Calculated properties

formula, space group, case, theory, remark, result
P21/c monoclinic phase of Hf0.5Zr0.5O2 with Mg dopants at 9.38% of cation sites and charge-neutralizing O vacancies at 4.69% of sites, -, "fully relaxed Zr15Hf14Mg3O61 supercell, one special quasi-random structure", r2SCAN+rVV10, -, density 7.413 g/cm³; effective polar phonon frequency 346 cm-1
P21/c monoclinic phase of ZrO2 with Ba dopants at 3.12% of cation sites and charge-neutralizing O vacancies at 1.56% of sites, -, "Zr31BaO63 SQS supercell, one configuration, matched to the polar phase's (001) plane at -2% biaxial strain, own lowest-energy orientation", r2SCAN+rVV10, -, density 6.028 g/cm³; effective polar phonon frequency 359 cm-1
tetragonal WSi2, "I4/mmm, No. 139", "germanium atoms randomly occupying silicon lattice sites, Si-site fraction 9%, overall site fraction 5.8/100", PBEsol, -, density 10.2 g/cm³; volume change from the perfect crystal with as many sites (uncertain by 0.5 points or more) 1.0 %
"monoclinic (P21/c) Hf0.5Zr0.5O2 with Al on 6.25% of the cation sites, Sc on 6.25% of the cation sites and compensating vacancies on 3.12% of the O sites", -, "stress-free, one quasi-random Hf14Zr14Al2Sc2O62 cell", r2SCAN+rVV10, -, density 7.471 g/cm³; effective polar phonon frequency 346 cm-1
"tungsten-doped tetragonal HfO2 (P42/nmc), 12.5% of cation sites occupied by W, with compensating vacancies on 6.25% of cation sites", -, "fully relaxed Hf26W4O64 supercell, one special quasi-random structure", r2SCAN+rVV10, "the tetragonal cell is distorted, and is tetragonal only on average", density 10.038 g/cm³; effective polar phonon frequency 270 cm-1
"wz-AlN:Zn,Ti with 16.7% Zn and 16.7% Ti as percentages of all cation sites", -, "(0001) growth plane, 0% biaxial strain, disorder represented by a single quasi-random Al32Zn8Ti8N48 supercell", r2SCAN+rVV10, -, density 3.876 g/cm³; effective polar phonon frequency (perpendicular to c) 612 cm-1; effective polar phonon frequency (along c) 538 cm-1
"calcium-doped ZrO2 in the polar Pca2_1 phase, Ca on 3.12% of cation sites with compensating V_O on 1.56% of O sites", -, "(111) growth plane, -2% biaxial strain, disorder represented by a single quasi-random Zr31CaO63 supercell", r2SCAN+rVV10, -, density 6.035 g/cm³; effective polar phonon frequency 311 cm-1
Si36N22C28H54 model of a-SiCN:H at 39 at% H, -, over 5 supercells of 140 atoms each, r2SCAN+rVV10, the glass is a bond-switching model, density 1.90 g/cm³
solid Rh2(cod)2Cl2, -, "molecular crystal, space group P21/c, 4 formula units per primitive cell", rev-vdW-DF2, -, density 2.030 g/cm³; lattice constant along the unique axis 25.164 Å
HfO2 in the tetragonal P42/nmc phase with 3.12% indium and 3.12% tantalum substitution on the cation sublattice, -, "fully relaxed Hf30InTaO64 supercell, one special quasi-random structure", r2SCAN+rVV10, -, density 10.468 g/cm³
polar orthorhombic ZrO2 (No. 29) with 3.12% of the anions replaced by N and 1.56% of the O sites vacant to balance charge, -, "film orientation: (001), biaxial strain: +2%, cell: Zr32O61N2", r2SCAN+rVV10, -, density 5.819 g/cm³; effective polar phonon frequency 287 cm-1
polar orthorhombic (Pca21) ZrO2 with In on 3.12% of the cation sites and Ta on 3.12% of the cation sites, -, "stress-free, one quasi-random Zr30InTaO64 cell", r2SCAN+rVV10, -, density 6.218 g/cm³; effective polar phonon frequency 305 cm-1